Simulation summary

RbHgBi (P6₃/mmc, no. 194) by r2SCAN+rVV10 -> relative energy of the half-Heusler phase 186 meV/atom